Simulation summary

When HfTi3Nb2Sb2 [Pmm2] is calculated with DFT (PBEsol), the density is 8.67 g/cm³, the energy above competing phases is 67 meV/atom and the states at Fermi level is 1.44 per eV per atom.
We ran r2SCAN meta-GGA on OsTc7N4 [P-3m1] and found that its density is 11.60 g/cm³, its energy above competing phases is 38 meV/atom, its cohesive energy is 6.07 eV/atom and its states at Fermi level is 0.50 per eV per atom.
When BeBr2 [P4_2/nmc] is calculated with r2SCAN+rVV10, the bulk modulus is 24 GPa.
We ran PBEsol+DMFT at 600 K with U = 5 eV and no U on the anions on α-Fe2O3 (u: 5.0, double counting: following, bands: pbesol, kelvin: 600, wavelength: 633) and found that its paramagnet's gap in DMFT's optics is 2.0 eV, its reflectance at 633 nm by DMFT is 19 %, its absorption coefficient at 633 nm by DMFT is 0.0 per μm, its photon energy at which an insulator's absorption reaches 5 per μm by DMFT is 2.1 eV and its solar absorptance of an insulator's 200 nm film by DMFT is 31 %. Experiment gives Fe2O3 (hematite, R-3c) a band gap of 2.2 eV (direct).